Computed values

anatase-type zirconia (under biaxial strain of -2% in the (110) plane) was studied in DFT-PBEsol, where its electron effective mass equals 0.59 m_0.
Within PBEsol+U, monoclinic HfVO4 (space group Cm) (remark: doubtful) is found to have an electron effective mass of 4.46 m_0.
Ba3ZrTi2O9 (space group P4/mmm) (+3% shear strain between [110] and [001]) was studied in DFT-PBEsol, where its electron effective mass equals 0.63 m_0.
LiLu4AlS8 (space group F-43m) was studied in DFT-PBE, where its electron effective mass equals 0.41 m_0.
hexagonal ordered InSe0.5S0.5 (space group P-6m2) (under biaxial strain of +1% in the (0001) plane) was studied in rev-vdW-DF2 (remark: doubtful: the gap is so narrow that the bands may be inverted), where its electron effective mass equals 0.06 m_0.
Within DFT-PBE, Sc3TaO7 (space group C2221) (+2% biaxial strain in the (001) plane, other dimensions held) is found to have an electron effective mass of 1.40 m_0.
tetragonal ordered Hf0.5Ti0.5S2 (space group I41/amd) was studied in DFT-PBEsol, where its electron effective mass equals 0.74 m_0.
Sr2CaHf2O7 (space group I4mm) was studied in DFT-PBE, where its electron effective mass equals 0.52 m_0.
tetragonal lanthanum scandate (LaScO3) (space group I4/mcm) was studied in BLYP, where its electron effective mass equals 1.03 m_0.
rhombohedral PbHgSe2 (space group R3m) (with the lattice vectors of PbHgTe2) was studied in r2SCAN+D3(BJ) (remark: doubtful: the gap is so narrow that the bands may be inverted), where its electron effective mass equals 0.28 m_0.
monoclinic Mg4ZrSnO8 (space group P2/m) was studied in LAK, where its electron effective mass equals 0.54 m_0.
Within DFT (LDA), monoclinic SiGe2N4 (space group P21/m) (under biaxial strain of +3% in the (010) plane) is found to have an electron effective mass of 0.34 m_0.
Within DFT-PBEsol, tetragonal Ge2Si (space group I-4m2) (under biaxial strain of -1% in the (110) plane) is found to have an electron effective mass of 0.26 m_0.
Measurements on unstrained ZnS (cubic, F-43m) find an electron mass of 0.34 m_e. zinc-blende ZnS (space group F-43m) (+2.4% biaxial strain in the (001) plane) was studied in DFT-PBEsol, where its electron effective mass equals 0.16 m_0.
cubic tin disulfide (SnS2) (space group Fd-3m) ([111] axis strained uniaxially by +0.8%) was studied in DFT-PBE, where its electron effective mass equals 0.41 m_0.
Within PBE+SOC, a nanosheet of ordered Cd0.5Zn0.5F2 (ε_xx = +3.6%, other strain components zero, x ∥ shortest lattice vector) is found to have an electron effective mass of 0.55 m_0.
Within DFT-PBEsol, orthorhombic SrCaAsI (space group Pmm2) is found to have an electron effective mass of 0.27 m_0.
trigonal ordered In0.75Al0.25N (space group P3m1) was studied in DFT-PBEsol (remark: doubtful: the gap is so narrow that the bands may be inverted), where its electron effective mass equals 0.05 m_0.
Within PBE+D3(BJ), hexagonal WSSe (space group P-6m2) (under biaxial strain of -3% in the (0001) plane) is found to have an electron effective mass of 0.39 m_0.
rhombohedral CdZnSn2O6 (space group R3) (under biaxial strain of -0.8% in the (0001) plane) was studied in DFT (LDA), where its electron effective mass equals 0.16 m_0.
Within DFT-PBE, monoclinic magnesium metasilicate (MgSiO3) (space group C2/m) (under biaxial strain of +4.5% in the (001) plane) is found to have an electron effective mass of 0.44 m_0.
hexagonal tungsten disulfide (WS2) (space group P63/mmc) (under biaxial strain of +2.4% in the (0001) plane) was studied in GFN1-xTB (tight binding), where its electron effective mass equals 0.54 m_0.
Within DFT (LDA), Ga2S2Te (space group I41md) (+3.6% biaxial strain in the (001) plane) (remark: doubtful) is found to have an electron effective mass of 0.20 m_0.
A nanosheet of ordered SnS1.5Se0.5 was studied in DFT (LDA) (remark: doubtful: the gap is so narrow that the bands may be inverted), where its electron effective mass equals 0.36 m_0.